DFT results

optB88-vdW//rev-vdW-DF2 gives H$_{2}$(ads) → 2 H(ads) on Ir(111) covered with 2.9 PF$_{3}$ nm⁻² (1.03 nm² surface supercell) (remark: not checked against measurements) a surface reaction energy ΔE, each adsorbate in its own cell of -0.77 eV.

RPBE//rev-vdW-DF2 gives the reaction Al(Me-amd)(CH3)2* → Al(CH3)2* + Me-amd* on Al/Cu-terminated θ-CuAl2(101) (Me-amd: N,N'-dimethylacetamidinate) (remark: this method puts whole depositions too far uphill) a surface reaction energy ΔE, each adsorbate in its own cell of -0.06 eV.

rev-vdW-DF2 predicts that the reaction N$_{2}$O* → NO* + N* on Ru(0001) precovered with 1.3 DMBD per nm² (1.59 nm² cell, dmbd: 2,3-dimethylbutadiene) (remark: not checked against measurements) has a surface reaction energy ΔE, each adsorbate in its own cell of -2.22 eV.

r2SCAN+rVV10//rev-vdW-DF2 predicts that the loss of one O atom from adsorbed CH$_{2}$C(O)CHC(O)O to the Rh(100) surface, leaving CH$_{2}$C(O)CHCO* and O* (remark: not checked against measurements) has a surface reaction energy ΔE, each adsorbate in its own cell of -0.18 eV.